rev-vdW-DF2 predicts that Br$_{2}$K$_{4}$O (space group I4/mmm, #139) has a mass density of 2.56 g/cm³ and an E$_{hull}$ (compound itself excluded from the hull) of 1 meV atom⁻¹. DFT-PBEsol gives double perovskite Ca$_{3}$O$_{6}$Te an atomic volume of 12.9 Å^3/atom. DFT-r2SCAN predicts that the (001) surface plane of Ga$_{4}$Ir$_{5}$Sn (space group I4mm, #107) (alternative termination) has a surface energy γ of 1.51 J m⁻². DFT-r2SCAN predicts that fluorite-type BaBr$_{2}$ has a net magnetization of 0.00 μB per atom. r2SCAN+rVV10 predicts that EuPb2As2 (space group P-3m1) (face: (0 0 1)) has a weighted surface energy γ̄ (Wulff shape) of 0.38 J m⁻², a Wulff area ratio A$_{hkl}$/A$_{total}$ for the dominant form of 51 %, an equilibrium crystal shape (ECS) flatness of 2.9, a particle elongation (Gibbs–Wulff construction) of 1, a 5 nm particle formation energy of -0.570 eV atom⁻¹ and a {0001} Wulff area fraction of 51 %. r2SCAN+rVV10 predicts that O$_{6}$Pb$_{2}$Sn (space group P$\bar{3}$1m, #162) has a calculated offset of the lowest direct gap above the band gap E$_{g}$ in a free-standing single layer of 0.06 eV, an ionisation energy of a free-standing layer of 8.56 eV, a vacuum level difference across the freestanding monolayer of 0.00 eV, a calculated E$_{g}$(monolayer) − E$_{g}$(bulk) of 1.09 eV and a net magnetic moment per unit area of a freestanding monolayer of 0 μB per nm². VASP (PBEsol) gives WS$_{2}$ containing 10^20.7 Nb atoms/cm³, grown at 1100 °C and anion richness 0.95 (0 = anion-poor, 1 = anion-rich) (remark: in holes, at the solubility limit) a common logarithm of the doping limit per cubic centimetre of 20.94. VASP (PBEsol with hybrid band edges) predicts that AlSb, doped with 10^18.7 cm⁻³ Zn, grown at 700 °C with anion share 0.9 has a common logarithm of the number of holes per cubic centimeter of 18.70, an acceptor level above the valence band maximum of 0.0335 eV and a chemical potential excess over saturation of -0.432 eV. DFT-r2SCAN gives Ga$_{2}$Os$_{2}$Ti (space group I4/mmm, #139) a net magnetization of 0.00 μB per atom. DFT-r2SCAN gives CsH$_{3}$Mg (space group R$\bar{3}$m, #166) a mass density of 3.21 g/cm³, an E$_{hull}$ (compound itself excluded from the hull) of -1 meV atom⁻¹ and a cohesive energy E$_{c}$ of 2.22 eV atom⁻¹. DFT-PBE gives the (011) surface plane of Lu$_{2}$N$_{2}$OY (space group Immm, #71) a surface energy γ of 1.38 J m⁻². Our DFT code (r2SCAN) predicts that SnS containing 10^19.6 Li atoms/cm³, grown at 450 °C and anion richness 1 (0 = anion-poor, 1 = anion-rich) (remark: in holes, at the solubility limit) has a common logarithm of the doping limit per cubic centimetre of 20.45. DFT-r2SCAN predicts that Ga$_{7}$Te$_{8}$Zn (space group R3m, #160) has an atomic volume of 30.8 Å^3/atom. r2SCAN+rVV10 predicts that YbGa5 (space group I4/mmm) has a net magnetization of 0.00 μB per atom. r2SCAN+rVV10 predicts that As$_{3}$Ga$_{4}$S$_{2}$Tl (space group P$\bar{4}$m2, #115) has an atomic volume of 22.9 Å^3/atom. DFT-r2SCAN predicts that pyrite-type CoPS has an atomic volume of 13.2 Å^3/atom.